Relaxed structures from a DFT study of interstitial O near the interface of amorphous SiO2 on amorphous InGaZnO4 (model 2)

They can include metastable forms and reference structures, such as a clean host or a free molecule. Learned potentials proposed many of the starting structures, and made any amorphous part.

A periodic cell (Ga20In20O151Si35Zn20), relaxed in r2SCAN:
246
Lattice="11 0 0 0 11 0 0 0 26.7144" pbc="T T T"
In 8.44 5.832 0.134
In 10.979 9.021 0.078
Zn 9.062 1.129 0.246
O 6.987 1.431 0.165
O 3.484 9.021 0.157
Zn 10.78 3.483 0.634
O 7.214 3.965 0.569
O 6.683 6.905 0.756
O 6.798 9.494 0.901
O 9.751 10.519 1.02
Zn 5.916 0.192 1.103
Ga 2.527 10.511 1.117
O 4.329 3.154 1.347
Zn 2.64 7.537 1.26
O 9.685 7.77 1.271
O 3.925 6.185 1.711
O 9.538 2.391 1.767
O 1.419 9.168 1.829
O 4.222 10.98 1.823
Zn 2.514 2.53 1.867
O 1.087 4.029 2.015
O 1.647 0.862 2.142
O 9.084 5.307 2.113
In 8.463 9.217 2.289
Zn 10.673 6.587 2.408
Zn 10.586 0.718 2.466
In 7.917 3.41 2.622
In 5.704 6.61 2.604
O 1.472 6.826 2.941
In 2.804 5.219 3.208
O 6.596 1.972 3.372
O 7.453 7.609 3.456
Ga 4.57 10.198 3.491
O 8.941 10.805 3.55
O 3.143 3.2 3.652
O 6.758 5.034 3.656
Ga 1.631 8.583 3.658
O 3.545 8.684 3.69
O 6.386 10.163 3.728
In 0.115 3.603 3.819
Ga 8.489 5.961 3.861
Zn 4.844 2.361 4.097
O 0.155 1.622 4.235
Zn 1.947 0.872 4.304
O 9.178 4.056 4.403
O 4.434 6.19 4.434
O 10.044 6.758 4.442
O 3.89 0.565 4.516
Ga 7.363 0.639 4.463
O 0.939 10.017 4.629
Zn 6.904 8.653 5.122
Zn 10.098 0.083 5.159
O 1.461 4.7 5.151
Ga 5.764 5.124 5.362
Ga 3.721 7.677 5.456
O 1.8 7.77 5.545
O 8.649 1.339 5.657
O 4.691 3.592 5.735
O 5.04 8.983 5.936
Ga 2.796 3.571 5.996
In 0.252 6.329 6.139
O 6.66 6.723 6.133
O 8.322 9.558 6.094
O 6.199 0.934 6.219
O 2.342 1.772 6.253
In 9.056 3.239 6.425
O 7.115 4.233 6.413
In 4.334 0.03 6.526
Ga 1.104 9.478 6.473
O 10.991 10.96 6.942
O 3.988 6.669 7.042
O 9.583 5.313 7.143
Zn 6.127 2.71 7.233
Zn 7.875 0.402 7.308
Ga 7.765 5.8 7.334
O 2.708 9.864 7.268
Ga 0.897 1.48 7.418
O 10.876 2.999 7.459
Zn 5.574 7.742 7.496
O 10.888 8.31 7.45
Ga 9.071 8.843 7.577
O 2.801 4.069 7.795
O 8.03 2.271 8.135
O 1.094 6.094 8.224
Ga 2.978 5.868 8.321
O 8.22 7.408 8.357
O 4.426 0.624 8.579
Zn 0.011 4.505 8.682
Zn 3.345 2.51 8.823
O 8.386 10.129 8.782
O 5.411 3.068 8.995
O 5.432 8.769 9.033
O 1.678 1.422 9.087
O 7.176 5.271 9.073
Ga 0.681 7.812 9.244
In 3.54 9.725 9.188
O 2.585 7.789 9.585
Ga 8.598 2.704 9.809
O 4.123 5.72 9.807
Ga 8.713 6.183 9.824
Ga 5.643 4.648 9.913
O 0.498 9.576 10.043
Zn 9.84 10.583 10.021
O 9.959 1.516 10.175
O 9.481 4.392 10.155
O 10.333 7.071 10.248
In 7.042 8.965 10.288
In 5.271 1.355 10.42
Ga 0.698 1.998 10.507
O 3.674 2.65 10.817
O 1.038 3.822 10.818
O 7.351 2.168 11.102
Ga 3.669 7.094 11.115
O 3.495 10.612 11.07
O 7.878 7.14 11.18
O 6.099 10.636 11.305
O 8.732 9.752 11.523
Ga 2.742 3.931 11.637
O 5.892 4.75 11.748
In 1.569 10.121 11.744
O 5.287 7.867 11.841
Zn 10.581 4.689 11.905
O 0.909 1.11 12.091
O 2.965 5.7 12.231
In 9.658 7.958 12.247
O 2.707 8.281 12.308
In 7.642 0.417 12.428
Zn 6.92 3.402 12.667
In 6.675 6.429 12.76
In 4.403 9.651 12.752
O 10.771 6.309 12.863
Zn 1.457 7.059 13.178
O 0.294 9.076 13.306
O 2.607 3.421 13.412
O 6.185 1.843 13.48
O 8.075 4.75 13.527
O 10.342 3.478 13.604
O 8.151 7.597 13.828
O 2.431 10.515 13.806
O 8.985 0.748 13.854
In 0.958 2.113 13.875
O 5.604 10.479 14.194
In 3.461 5.088 14.251
O 5.273 6.232 14.409
Si 1.131 9.868 14.488
Si 9.175 4.114 14.567
Si 5.615 0.999 14.751
O 0.163 0.08 15.011
Si 9.521 0.003 15.149
O 2.168 6.505 15.089
O 4.157 1.544 15.225
O 8.95 9.518 15.338
O 8.299 3.049 15.431
Si 8.159 8.125 15.355
O 4.021 8.246 15.626
O 1.638 2.489 15.723
O 9.852 5.032 15.746
Si 5.293 7.244 15.71
O 6.596 8.153 15.811
O 1.431 8.922 15.758
O 6.596 1.169 16.048
Si 3.164 2.419 16.127
Si 2.515 7.773 16.057
O 3.879 3.991 16.154
O 9.186 0.807 16.503
Si 7.983 1.879 16.493
O 8.872 7.257 16.5
O 5.085 6.229 16.959
Si 9.394 5.852 17.07
Si 4.643 4.751 17.427
O 2.539 7.521 17.641
O 3.163 1.945 17.66
O 5.909 3.903 17.876
O 8.225 5.092 17.896
O 7.972 2.446 18.007
O 10.55 6.177 18.158
O 0.737 0.774 18.401
Si 7.398 3.857 18.517
O 3.624 4.831 18.653
Si 2.009 1.766 18.77
O 1.383 3.183 19.237
Si 2.565 7.912 19.21
O 9.858 9.765 19.256
O 2.977 9.448 19.484
Si 10.838 0.05 19.557
Si 10.84 6.544 19.716
O 1.118 7.522 19.794
O 2.878 1.082 19.961
O 3.636 7.032 20.024
O 7.375 3.905 20.13
Si 3.777 5.438 20.155
O 9.893 1.131 20.334
O 9.673 7.421 20.443
O 0.101 5.135 20.499
Si 2.54 10.612 20.534
Si 1.233 3.977 20.64
Si 9.274 8.986 20.603
O 0.941 10.521 20.636
O 5.227 5.21 20.76
O 2.627 4.722 21.028
O 7.679 9.039 20.963
Si 6.489 4.444 21.378
Si 9.356 0.596 21.778
O 0.957 2.837 21.756
O 9.795 9.987 21.832
O 7.735 0.531 21.887
O 3.175 10.508 21.989
O 5.902 3.205 22.244
Si 7.219 10.001 22.219
O 7.304 5.461 22.299
O 5.626 9.878 22.323
O 9.975 1.55 22.922
Si 4.38 10.607 23.034
Si 0.423 2.251 23.156
O 4.855 1.103 23.426
O 9.59 4.941 23.415
O 8.805 7.377 23.389
Si 5.309 2.627 23.604
Si 8.245 5.855 23.555
O 7.823 9.713 23.704
O 1.309 1.157 23.978
O 3.972 3.415 24.15
O 0.503 3.48 24.197
O 0.883 6.023 24.273
Si 8.848 8.652 24.392
O 3.866 9.91 24.385
Si 10.76 4.869 24.504
O 6.424 2.841 24.779
O 3.179 7.353 24.794
O 10.281 9.165 24.852
O 7.572 5.61 24.975
Si 1.999 6.405 25.378
Si 3.972 8.653 25.386
O 5.552 8.309 25.467
Si 1.176 1.218 25.612
Si 3.322 3.53 25.61
O 8.127 8.171 25.792
O 2.687 4.967 25.882
O 2.364 2.319 26.111
O 10.238 4.867 26.059
O 10.774 1.816 26.161
O 1.517 10.779 26.254
Si 6.449 2.893 26.388
O 4.719 3.179 26.61
O 1.271 7.157 26.601
Si 6.711 8.252 26.563

A periodic cell (Ga20In20O151Si35Zn20), relaxed in r2SCAN:
246
Lattice="11 0 0 0 11 0 0 0 26.7144" pbc="T T T"
O 7.027 1.391 0.146
In 8.52 5.788 0.077
In 0.051 9.007 0.08
O 3.538 9.128 0.102
Zn 9.069 1.141 0.249
O 7.365 3.884 0.473
Zn 10.758 3.509 0.622
O 6.771 9.426 0.914
Zn 5.928 0.169 1.044
O 6.861 6.67 1.041
O 9.765 10.501 0.991
Ga 2.561 10.543 1.115
Zn 2.749 7.599 1.235
O 9.742 7.742 1.24
Zn 2.375 2.54 1.749
O 4.245 0.045 1.827
O 9.577 2.393 1.816
O 3.953 6.263 1.794
O 1.494 9.164 1.82
O 1.036 4.058 2.041
O 9.099 5.295 2.133
O 1.633 0.845 2.179
In 8.483 9.165 2.229
Zn 10.691 6.545 2.403
Zn 10.567 0.684 2.469
In 7.894 3.433 2.562
In 5.668 6.68 2.778
O 3.557 3.325 2.975
O 1.467 6.827 2.962
In 2.797 5.224 3.218
O 6.612 1.975 3.335
O 7.487 7.629 3.515
Ga 4.564 10.244 3.489
O 8.94 10.759 3.525
O 6.751 5.037 3.708
Ga 1.652 8.563 3.652
O 3.562 8.717 3.736
In 0.034 3.558 3.787
O 6.366 10.171 3.762
Ga 8.486 5.941 3.883
Zn 4.83 2.374 4.024
Zn 1.916 0.809 4.293
O 0.151 1.594 4.27
Ga 7.377 0.646 4.407
O 9.138 4.036 4.427
O 3.861 0.609 4.51
O 4.405 6.204 4.509
O 10.057 6.717 4.458
O 0.929 9.982 4.625
O 1.528 4.602 5.085
Zn 6.903 8.682 5.146
Zn 10.071 0.034 5.159
Ga 5.729 5.088 5.386
Ga 3.717 7.698 5.517
O 8.631 1.312 5.64
O 4.569 3.589 5.625
O 1.797 7.75 5.569
O 5.049 8.992 5.99
Ga 2.758 3.584 6.137
In 0.248 6.301 6.137
O 8.338 9.556 6.115
O 6.18 0.938 6.242
O 6.647 6.695 6.155
O 2.349 1.769 6.289
In 9.033 3.21 6.425
In 4.309 0.054 6.525
O 7.043 4.185 6.452
Ga 1.091 9.451 6.474
O 10.98 10.936 6.938
O 9.555 5.277 7.139
O 3.98 6.676 7.09
Zn 7.859 0.357 7.287
Zn 6.147 2.643 7.294
Ga 7.74 5.762 7.346
O 2.698 9.854 7.264
Ga 0.878 1.453 7.421
O 10.881 2.99 7.434
Zn 5.594 7.724 7.522
O 10.873 8.291 7.458
Ga 9.059 8.814 7.6
O 2.804 4.087 7.897
O 8.046 2.233 8.141
O 1.065 6.07 8.202
Ga 2.962 5.919 8.383
O 8.204 7.378 8.366
O 4.415 0.605 8.594
Zn 10.991 4.481 8.682
O 8.369 10.102 8.798
Zn 3.333 2.475 8.862
O 5.403 3.042 9.024
O 1.658 1.403 9.093
O 7.181 5.23 9.093
O 5.418 8.729 9.073
Ga 0.659 7.797 9.239
In 3.536 9.696 9.179
O 2.567 7.735 9.565
Ga 8.593 2.685 9.818
O 4.147 5.722 9.834
Ga 8.706 6.163 9.832
Ga 5.644 4.626 9.936
O 0.496 9.56 10.037
Zn 9.831 10.564 10.024
O 9.953 1.495 10.186
O 9.483 4.371 10.158
O 10.323 7.055 10.25
In 7.032 8.949 10.316
In 5.257 1.324 10.446
Ga 0.689 1.984 10.517
O 3.664 2.619 10.844
O 1.034 3.806 10.828
O 7.348 2.155 11.11
Ga 3.69 7.08 11.133
O 3.496 10.586 11.063
O 7.874 7.121 11.189
O 6.096 10.62 11.334
O 8.73 9.739 11.534
Ga 2.736 3.915 11.646
In 1.567 10.111 11.737
O 5.888 4.732 11.77
Zn 10.575 4.674 11.911
O 5.293 7.859 11.875
O 0.91 1.096 12.098
O 2.961 5.687 12.23
In 9.655 7.947 12.255
O 2.701 8.268 12.284
In 7.647 0.409 12.438
Zn 6.924 3.388 12.682
In 6.683 6.411 12.778
In 4.392 9.641 12.77
O 10.764 6.296 12.859
Zn 1.455 7.04 13.155
O 0.296 9.071 13.296
O 2.608 3.412 13.418
O 6.189 1.828 13.485
O 8.076 4.741 13.537
O 10.34 3.474 13.607
O 8.158 7.584 13.835
O 2.441 10.492 13.801
O 9.001 0.739 13.852
In 0.951 2.108 13.877
In 3.473 5.084 14.242
O 5.576 10.478 14.216
O 5.282 6.223 14.418
Si 1.135 9.857 14.481
Si 9.178 4.109 14.579
Si 5.607 0.998 14.762
O 0.175 0.074 15.008
O 2.159 6.498 15.045
Si 9.533 10.992 15.148
O 4.159 1.575 15.23
O 8.97 9.503 15.331
O 8.308 3.035 15.435
Si 8.16 8.12 15.359
O 4.013 8.235 15.604
O 1.627 2.506 15.717
Si 5.297 7.249 15.709
O 9.853 5.033 15.753
O 6.592 8.172 15.795
O 1.425 8.908 15.751
Si 2.507 7.751 16.027
O 6.599 1.158 16.051
Si 3.155 2.455 16.118
O 3.861 4.029 16.151
O 9.19 0.79 16.5
Si 7.988 1.864 16.495
O 8.848 7.246 16.512
O 5.105 6.247 16.968
Si 9.395 5.849 17.082
Si 4.663 4.763 17.422
O 2.527 7.447 17.598
O 3.148 2.011 17.654
O 5.935 3.886 17.791
O 8.243 5.073 17.913
O 7.983 2.425 18.009
O 10.55 6.193 18.162
O 0.698 0.868 18.379
Si 7.394 3.837 18.501
O 3.699 4.835 18.688
Si 1.981 1.842 18.753
Si 2.568 7.927 19.143
O 9.815 9.844 19.243
O 1.388 3.26 19.252
O 2.967 9.482 19.306
Si 10.828 0.107 19.536
Si 10.848 6.59 19.714
O 1.129 7.568 19.759
O 2.858 1.124 19.91
O 3.653 7.087 19.982
O 7.312 3.876 20.105
Si 3.822 5.5 20.17
O 9.933 1.192 20.366
O 9.684 7.485 20.424
Si 2.556 10.621 20.398
O 0.124 5.2 20.523
O 0.962 10.511 20.545
Si 9.279 9.047 20.602
Si 1.263 4.047 20.664
O 5.269 5.323 20.807
O 2.659 4.796 21.035
O 7.695 9.105 21
Si 6.495 4.457 21.38
Si 9.406 0.637 21.807
O 1.006 2.908 21.785
O 9.847 10.03 21.823
O 3.272 10.466 21.796
O 7.782 0.588 21.922
O 5.852 3.251 22.239
O 7.434 5.399 22.262
Si 7.253 10.063 22.27
O 5.669 9.896 22.427
O 10.066 1.561 22.954
Si 4.34 10.634 22.966
Si 0.498 2.297 23.187
O 8.774 7.427 23.338
O 4.801 1.128 23.354
O 9.768 5.08 23.394
Si 8.345 5.866 23.511
Si 5.306 2.63 23.607
O 7.934 9.797 23.727
O 1.409 1.234 24.029
O 3.989 3.401 24.209
O 0.548 3.504 24.246
O 3.57 9.978 24.226
O 1.102 6.021 24.284
Si 8.882 8.658 24.384
Si 10.906 4.946 24.509
O 6.486 2.757 24.726
O 3.388 7.371 24.84
O 7.681 5.58 24.924
O 10.335 9.071 24.869
O 5.59 8.959 25.212
Si 3.958 8.837 25.289
Si 2.201 6.406 25.41
Si 1.237 1.294 25.658
Si 3.53 3.537 25.751
O 8.087 8.185 25.762
O 2.862 4.99 25.972
O 10.362 4.954 26.061
O 10.81 1.852 26.194
O 2.418 2.385 26.267
Si 6.438 2.861 26.35
Si 6.607 8.45 26.333
O 1.539 10.837 26.282
O 1.412 7.194 26.579
O 4.837 3.152 26.678
O 5.887 7.017 26.708

A periodic cell (Ga20In20O151Si35Zn20), relaxed in r2SCAN:
246
Lattice="11 0 0 0 11 0 0 0 26.7144" pbc="T T T"
O 7.082 1.615 0.143
In 8.499 5.959 0.1
In 0.055 9.047 0.101
O 3.524 9.091 0.144
Zn 9.05 1.144 0.255
O 7.333 4.064 0.497
Zn 10.729 3.559 0.599
O 6.518 6.394 0.746
O 7.058 10.071 0.693
O 6.367 7.846 1.029
O 9.838 10.549 1.03
Ga 2.609 10.547 1.119
O 9.661 7.778 1.238
Zn 2.698 7.586 1.25
Zn 6.066 0.62 1.432
Zn 2.398 2.552 1.718
O 4.3 0.028 1.825
O 9.589 2.434 1.838
O 3.878 6.218 1.765
O 1.489 9.187 1.83
O 1.047 4.052 2.022
O 9.107 5.325 2.142
O 1.687 0.853 2.188
In 8.422 9.228 2.234
Zn 10.626 0.7 2.446
Zn 10.635 6.605 2.43
In 7.875 3.448 2.513
In 5.637 6.556 2.715
O 3.578 3.32 2.963
O 1.418 6.836 2.966
O 6.577 1.849 3.174
In 2.74 5.201 3.197
O 7.452 7.559 3.484
Ga 4.562 10.185 3.463
O 8.922 10.767 3.541
In 10.983 3.545 3.726
O 6.729 4.963 3.692
Ga 1.635 8.567 3.654
O 3.542 8.682 3.727
O 6.378 10.117 3.716
Ga 8.465 5.927 3.885
Zn 4.806 2.33 4.021
O 0.156 1.59 4.241
Zn 1.932 0.81 4.287
Ga 7.363 0.606 4.421
O 9.111 4.032 4.421
O 3.879 0.561 4.502
O 4.388 6.162 4.487
O 10.018 6.731 4.487
O 0.926 9.985 4.631
Zn 10.088 0.063 5.136
O 1.505 4.582 5.06
Zn 6.898 8.614 5.116
Ga 5.708 5.059 5.376
Ga 3.708 7.664 5.489
O 8.626 1.323 5.62
O 4.566 3.543 5.619
O 1.788 7.74 5.571
O 5.042 8.963 5.964
Ga 2.74 3.567 6.109
In 0.24 6.288 6.127
O 6.636 6.67 6.134
O 8.288 9.543 6.112
O 6.184 0.922 6.18
O 2.33 1.753 6.256
In 9.031 3.209 6.422
O 7.03 4.168 6.442
In 4.321 0.012 6.509
Ga 1.081 9.443 6.473
O 10.963 10.932 6.931
O 9.544 5.264 7.142
O 3.979 6.652 7.072
Zn 7.871 0.347 7.271
Zn 6.137 2.622 7.275
Ga 7.727 5.747 7.335
O 2.687 9.852 7.262
Ga 0.875 1.443 7.412
O 10.874 2.979 7.436
Zn 5.585 7.71 7.504
O 10.86 8.286 7.452
Ga 9.043 8.803 7.582
O 2.796 4.073 7.869
O 8.033 2.214 8.13
O 1.059 6.06 8.191
Ga 2.955 5.903 8.367
O 8.188 7.366 8.351
O 4.431 0.593 8.567
Zn 10.983 4.474 8.68
Zn 3.333 2.472 8.846
O 8.366 10.091 8.788
O 5.396 3.031 9.006
O 1.664 1.396 9.08
O 7.17 5.219 9.082
O 5.413 8.719 9.054
Ga 0.651 7.788 9.23
In 3.533 9.688 9.17
O 2.562 7.728 9.556
Ga 8.587 2.669 9.808
O 4.129 5.703 9.827
Ga 8.696 6.151 9.82
Ga 5.633 4.614 9.925
O 0.487 9.549 10.033
Zn 9.824 10.556 10.017
O 9.956 1.488 10.164
O 9.473 4.359 10.152
O 10.314 7.042 10.236
In 7.027 8.939 10.301
In 5.253 1.317 10.431
Ga 0.69 1.98 10.503
O 3.662 2.618 10.83
O 1.032 3.803 10.816
O 3.491 10.585 11.048
O 7.342 2.141 11.101
Ga 3.68 7.072 11.124
O 7.869 7.113 11.177
O 6.086 10.609 11.319
O 8.721 9.732 11.527
Ga 2.735 3.913 11.639
In 1.562 10.109 11.727
O 5.887 4.724 11.757
Zn 10.572 4.669 11.903
O 5.287 7.851 11.859
O 0.907 1.095 12.087
O 2.957 5.684 12.231
In 9.652 7.94 12.242
O 2.698 8.266 12.277
In 7.627 0.394 12.44
Zn 6.928 3.383 12.671
O 10.767 6.295 12.849
In 6.679 6.405 12.766
In 4.39 9.636 12.758
Zn 1.453 7.043 13.162
O 0.293 9.066 13.289
O 2.609 3.406 13.411
O 6.175 1.833 13.48
O 8.081 4.739 13.522
O 10.345 3.475 13.607
O 8.991 0.748 13.84
O 8.156 7.581 13.823
O 2.436 10.495 13.787
In 0.954 2.104 13.871
In 3.463 5.078 14.246
O 5.588 10.477 14.196
O 5.277 6.218 14.405
Si 1.13 9.859 14.47
Si 9.179 4.112 14.572
Si 5.606 0.996 14.757
O 0.167 0.076 14.992
Si 9.524 0 15.136
O 2.162 6.501 15.063
O 4.155 1.551 15.24
Si 8.16 8.121 15.346
O 8.955 9.514 15.315
O 8.301 3.043 15.427
O 4.019 8.239 15.59
O 1.63 2.494 15.715
O 9.85 5.037 15.75
Si 5.296 7.244 15.696
O 1.427 8.916 15.741
O 6.594 8.161 15.789
O 6.6 1.159 16.043
Si 2.514 7.767 16.031
Si 3.155 2.439 16.126
O 3.867 4.012 16.149
O 9.19 0.801 16.49
Si 7.985 1.872 16.489
O 8.865 7.26 16.499
O 5.097 6.24 16.952
Si 9.389 5.856 17.077
Si 4.649 4.763 17.422
O 2.546 7.508 17.61
O 3.146 2.004 17.667
O 5.912 3.892 17.835
O 8.218 5.088 17.887
O 7.976 2.439 18.001
O 10.532 6.192 18.174
O 0.716 0.852 18.413
Si 7.39 3.85 18.504
O 3.655 4.861 18.664
Si 1.995 1.834 18.782
Si 2.565 7.955 19.166
O 1.39 3.249 19.273
O 9.838 9.84 19.283
O 2.98 9.5 19.385
Si 10.844 0.106 19.577
Si 10.845 6.598 19.721
O 1.113 7.593 19.749
O 2.878 1.134 19.946
O 3.633 7.092 20
O 7.351 3.898 20.112
Si 3.814 5.505 20.154
O 9.938 1.193 20.391
O 0.143 5.213 20.528
O 9.684 7.482 20.45
Si 2.567 10.643 20.472
Si 9.287 9.046 20.638
O 0.971 10.536 20.608
Si 1.272 4.05 20.678
O 5.283 5.331 20.735
O 2.677 4.785 21.041
O 7.701 9.11 21.03
Si 6.496 4.484 21.362
Si 9.414 0.644 21.835
O 1.002 2.927 21.811
O 7.789 0.597 21.947
O 9.845 10.032 21.862
O 3.257 10.515 21.89
O 5.826 3.283 22.207
O 7.392 5.45 22.264
Si 7.257 10.075 22.292
O 5.673 9.917 22.437
O 10.07 1.568 22.981
Si 4.373 10.671 23.023
Si 0.493 2.322 23.214
O 4.853 1.163 23.394
O 9.716 5.081 23.384
O 8.782 7.455 23.362
Si 8.311 5.897 23.518
Si 5.305 2.692 23.601
O 7.907 9.812 23.768
O 1.42 1.272 24.052
O 3.965 3.434 24.189
O 0.51 3.534 24.268
O 1.032 6.062 24.272
O 3.697 10.002 24.322
Si 8.88 8.681 24.409
Si 10.849 4.973 24.51
O 6.491 2.909 24.697
O 3.329 7.392 24.833
O 7.658 5.642 24.936
O 10.327 9.113 24.893
O 5.608 8.729 25.339
Si 3.979 8.796 25.349
Si 2.134 6.437 25.398
Si 1.255 1.319 25.683
Si 3.517 3.59 25.734
O 8.087 8.223 25.808
O 2.801 5.02 25.942
O 10.305 5.002 26.061
O 10.828 1.868 26.227
O 2.44 2.415 26.276
Si 6.456 3.038 26.32
O 1.577 10.861 26.292
Si 6.732 8.815 26.453
O 1.355 7.218 26.581
O 4.842 3.273 26.654

A periodic cell (Ga20In20O151Si35Zn20, charge +2), relaxed in r2SCAN:
246
Lattice="11 0 0 0 11 0 0 0 26.7144" pbc="T T T"
In 8.332 5.701 0.019
In 0.041 9.048 0.118
Zn 9.012 1.14 0.244
O 6.971 1.399 0.196
O 7.234 3.898 0.519
Zn 10.668 3.525 0.628
O 6.678 6.873 0.716
O 4.233 8.384 0.879
O 6.867 9.483 0.863
Zn 5.875 0.112 1.015
O 9.776 10.569 1.068
Ga 2.481 10.677 1.236
Zn 2.638 7.42 1.409
O 9.847 7.886 1.422
Zn 2.272 2.644 1.699
O 4.202 0.054 1.849
O 9.502 2.411 1.809
O 3.895 6.011 1.767
O 1.577 9.169 1.821
O 0.935 4.135 2.055
O 9.02 5.34 2.06
O 1.557 0.937 2.265
In 8.49 9.22 2.297
Zn 10.694 6.478 2.371
Zn 10.493 0.77 2.527
In 7.841 3.428 2.585
In 5.686 6.625 2.558
O 1.495 6.842 2.953
O 3.406 3.253 3.064
O 6.561 2.005 3.407
In 2.801 5.193 3.371
O 7.437 7.63 3.442
Ga 4.538 10.235 3.503
O 6.708 5.059 3.631
O 8.909 10.843 3.572
Ga 1.599 8.6 3.696
In -0.001 3.606 3.826
Ga 8.456 5.976 3.817
O 3.492 8.756 3.803
O 6.347 10.179 3.759
Zn 4.769 2.366 4.049
O 0.077 1.637 4.32
Zn 1.881 0.894 4.367
O 9.077 4.049 4.4
O 4.421 6.273 4.435
O 10.067 6.668 4.404
O 3.834 0.595 4.545
Ga 7.301 0.672 4.475
O 0.843 10.018 4.641
O 1.496 4.641 5.116
Zn 6.883 8.653 5.122
Zn 10.015 0.002 5.205
Ga 5.707 5.142 5.332
Ga 3.697 7.724 5.497
O 4.521 3.653 5.606
O 1.748 7.767 5.56
O 8.619 1.31 5.701
O 5.049 9.002 5.993
O 6.63 6.726 6.119
O 8.357 9.536 6.059
O 6.182 0.955 6.237
Ga 2.728 3.618 6.17
In 0.185 6.334 6.168
O 2.282 1.813 6.257
In 9.01 3.261 6.43
O 7.005 4.212 6.402
In 4.326 0.016 6.54
Ga 1.061 9.464 6.493
O 10.953 10.963 6.949
O 3.955 6.662 7.042
O 9.506 5.309 7.107
Zn 7.849 0.397 7.349
Zn 6.115 2.692 7.267
Ga 7.704 5.787 7.325
O 2.677 9.861 7.259
Ga 0.837 1.492 7.424
O 10.843 3.027 7.458
Zn 5.561 7.719 7.518
O 10.838 8.306 7.455
Ga 9.013 8.82 7.594
O 2.764 4.101 7.93
O 7.978 2.284 8.141
O 1.037 6.079 8.197
Ga 2.942 5.962 8.381
O 8.155 7.391 8.364
O 4.403 0.62 8.585
Zn 0.066 4.458 8.775
O 8.336 10.119 8.776
Zn 3.336 2.481 8.864
O 5.354 3.061 8.994
O 1.662 1.43 9.072
O 7.166 5.214 9.061
O 5.386 8.748 9.05
Ga 0.635 7.808 9.242
In 3.502 9.703 9.188
O 2.546 7.733 9.537
Ga 8.571 2.686 9.83
O 4.156 5.755 9.806
Ga 8.684 6.148 9.822
Ga 5.633 4.644 9.931
O 0.475 9.572 10.025
Zn 9.786 10.553 10.042
O 9.945 1.491 10.112
O 9.458 4.365 10.17
O 10.29 7.063 10.23
In 6.973 8.909 10.344
In 5.25 1.314 10.46
Ga 0.669 1.971 10.505
O 3.67 2.642 10.826
O 1.012 3.81 10.769
O 7.317 2.125 11.093
Ga 3.698 7.076 11.133
O 3.472 10.603 11.058
O 7.857 7.095 11.183
O 6.061 10.601 11.325
O 8.688 9.721 11.521
Ga 2.704 3.926 11.629
In 1.544 10.111 11.735
O 5.89 4.722 11.752
Zn 10.53 4.626 11.93
O 5.301 7.865 11.859
O 0.887 1.098 12.084
O 2.965 5.682 12.218
In 9.634 7.946 12.253
O 2.699 8.267 12.254
In 7.578 0.364 12.488
Zn 6.925 3.377 12.674
O 10.792 6.294 12.78
In 6.686 6.388 12.787
In 4.369 9.635 12.782
Zn 1.465 7.042 13.164
O 0.297 9.046 13.283
O 2.576 3.4 13.385
O 6.157 1.839 13.476
O 8.093 4.724 13.504
O 10.344 3.464 13.604
O 9.001 0.73 13.82
O 8.18 7.549 13.83
O 2.431 10.482 13.78
In 0.941 2.082 13.889
In 3.463 5.051 14.246
O 5.62 10.482 14.172
O 5.273 6.2 14.392
Si 1.128 9.844 14.474
Si 9.172 4.096 14.578
Si 5.602 0.996 14.76
O 0.169 0.068 14.979
O 2.159 6.493 15.023
Si 9.522 10.986 15.127
O 4.139 1.53 15.22
O 8.964 9.495 15.293
O 8.297 3.023 15.418
Si 8.171 8.102 15.355
O 4.019 8.224 15.559
O 1.64 2.505 15.713
O 9.845 5.033 15.736
Si 5.298 7.23 15.686
O 1.428 8.898 15.736
O 6.598 8.146 15.764
O 6.594 1.156 16.041
Si 2.518 7.746 16.011
Si 3.163 2.428 16.127
O 3.883 3.995 16.133
O 9.186 0.783 16.478
Si 7.985 1.857 16.491
O 8.871 7.249 16.513
O 5.1 6.227 16.939
Si 9.4 5.841 17.082
Si 4.666 4.747 17.413
O 2.556 7.452 17.578
O 3.168 1.987 17.661
O 5.933 3.879 17.814
O 8.236 5.068 17.895
O 7.99 2.419 18
O 10.562 6.158 18.161
O 0.743 0.835 18.391
Si 7.403 3.829 18.502
O 3.671 4.832 18.654
Si 2.021 1.81 18.779
Si 2.593 7.916 19.13
O 1.421 3.22 19.282
O 2.992 9.469 19.314
O 9.868 9.814 19.257
Si 10.87 0.082 19.548
Si 10.881 6.556 19.709
O 1.156 7.54 19.738
O 2.906 1.094 19.934
O 3.679 7.077 19.965
O 7.351 3.856 20.109
Si 3.832 5.489 20.137
O 9.976 1.164 20.384
O 9.732 7.448 20.441
Si 2.584 10.592 20.418
O 0.156 5.173 20.529
Si 9.344 9.011 20.612
O 0.993 10.494 20.573
Si 1.3 4.029 20.678
O 5.293 5.303 20.731
O 2.695 4.786 21.036
O 7.761 9.059 21.002
Si 6.522 4.487 21.351
Si 9.467 0.607 21.827
O 1.056 2.912 21.83
O 3.266 10.415 21.842
O 9.888 9.992 21.855
O 7.848 0.552 21.971
O 7.439 5.502 22.181
O 5.89 3.329 22.283
O 5.734 9.9 22.317
Si 7.326 10.019 22.26
Si 4.439 10.64 22.889
O 10.114 1.536 22.977
Si 0.527 2.296 23.212
O 4.827 1.149 23.269
O 9.671 4.957 23.419
O 8.914 7.376 23.41
Si 8.313 5.861 23.484
Si 5.298 2.648 23.595
O 7.896 9.694 23.76
O 1.434 1.236 24.077
O 3.952 3.367 24.212
O 3.902 9.91 24.229
O 0.543 3.499 24.291
O 0.968 6.044 24.337
Si 8.929 8.633 24.425
Si 10.819 4.908 24.526
O 6.437 2.737 24.763
O 7.532 5.586 24.848
O 3.299 7.34 24.797
O 10.346 9.185 24.912
Si 4.147 8.651 25.153
O 5.708 8.351 25.337
Si 2.116 6.397 25.414
Si 1.211 1.298 25.689
Si 3.478 3.537 25.742
O 8.231 8.088 25.836
O 2.801 4.989 25.947
O 10.242 4.939 26.071
O 10.779 1.832 26.231
O 2.361 2.412 26.318
O 1.572 10.853 26.339
Si 6.353 2.843 26.376
Si 6.774 8.228 26.536
O 1.428 7.229 26.619
O 4.759 3.15 26.7
O 3.713 9.324 26.65
